crystal & symmetry & system & theory & remark & result \\
\hline
O vacancy near the interface of HfO2/SiO2 on Si(001) (model 2) & - & 0.5 Å into the amorphous SiO2 from interface 1, the upper (001) face of Si against SiO2, total charge 0, reaction: Si-Si + H2O → Si-OH + H-Si & HSE & one path at one site in one model; the bonds that change differ from those named; not checked against measurements & energy of the initial state relative to the neutral site alone and H2O in the gas -0.23 eV; energy of the transition state relative to the neutral site alone and H2O in the gas 2.34 eV; energy of the final state relative to the neutral site alone and H2O in the gas -0.06 eV \\
cubic CdS & F$\bar{4}$3m & Pd$_{i}$ center & r²SCAN with HSE06 band edges & a lower state may be missing; a further charge may be stable & lowest stable charge 0.00 e \\
a-In–Ga–Zn–O with cation ratio In:Ga:Zn = 4:1:1 & - & In atom (bonded to 6 O at 2.12 to 2.28 Å) (the lower in coupling of 2 such), defect-free quenched configuration #6 & r²SCAN with semicore states & such values missed their lab check, which had only other elements; a learned potential made the glass & quadrupole coupling C_Q of ¹¹⁵In 164 MHz \\
clean c(4×4)α-reconstructed GaAs(001) surface & - & reaction Ga(C2H5)3(g) → Ga(C2H5)2* + C2H5* (dissociative adsorption; Ga(C2H5)2 goes to the As atom and C2H5 to the Ga atom) at the two atoms of one dimer (bare Ga and bare As), at the center dimer of a dimer block, 1.28 nm² supercell & r²SCAN+rVV10 & not checked against measurements & adsorption energy before reaction (negative if bound) -0.93 eV; reaction energy (from the separated reactants to the product) -1.60 eV \\